Crystal, System, Method, Intrinsic atomic orbital (IAO) charge of the Ti atom [e], Mean q_IAO per Cl ligand [e], ⟨q_IAO⟩ of the OH ligands [e], q_IAO(H2O ligand) [e], IAO charge on the most positive H [e], Electron spin population at the titanium centre
[TiCl2(OH)3(H2O)]²⁻ in aqueous solution, "distorted octahedral, S = 1/2", ωB97M-V/SMD//B3LYP-D4 with no outer waters, 1.23, -0.75, -0.59, 0.04, 0.404, 0.98